Computed values

| Crystal | System | Functional | Remark | Aluminum-27 A-tensor principal value closest to zero [MHz] | Intermediate-magnitude principal value of the ²⁷Al hyperfine tensor [MHz] | Aluminum-27 A-tensor principal value with the largest magnitude [MHz] |
|---|---|---|---|---|---|---|
| wurtzite AlN | nearest-neighbor Sc_{Al}–H_{i} pair, charge 0, spin 1/2, about Cs symmetry, nucleus: Al with 4 N at 1.88 to 1.90 Å, 3.95 Å from the atom with the most spin, mean of 2 alike | hybrid DFT (HSE06) | this charge is never the stable one; the isotropic part lacks core polarization | 21.7 | 21.8 | 30.0 |